Calculated properties

Calculations on AcMgTlH (space group P4/nmm) with DFT-r2SCAN yield an interband part of Im ε(ω) at a photon energy of 0.5 eV of 30, an interband part of Im ε(ω) at a photon energy of 0.75 eV of 23, an interband part of Im ε(ω) at a photon energy of 1 eV of 18, an interband part of Im ε(ω) at a photon energy of 1.25 eV of 8.5, an interband part of Im ε(ω) at a photon energy of 1.5 eV of 15 and an interband part of Im ε(ω) at a photon energy of 2 eV of 19.
With DFT-r2SCAN, we obtain for Rh<sub>6</sub>ZnGa<sub>5</sub> intermetallic (space group Cmmm, no. 65) an interband part of Im ε(ω) at a photon energy of 3 eV of 13 and an interband part of Im ε(ω) at a photon energy of 5 eV of 4.3.